Calculated properties

RbBaP [Pnma] | HSE | calculated band gap: 1.7 eV
Ta3O6N [Cm] | r²SCAN+rVV10 | calculated band gap: 2.4 eV
PbCd12Zn3S16 [I-43m] | r²SCANh | calculated band gap: 2.0 eV
Zr3GeO8 [I-42m] | G0W0 with spin-orbit coupling | calculated band gap: 6.1 eV